We ran r²SCAN+rVV10 on Ba$_{4}$SiTeI$_{2}$ (P2/m) and found that its real part of the dielectric constant at a wavelength of 633 nm is 6.0 and its imaginary part of the dielectric constant at a wavelength of 633 nm is 3.0.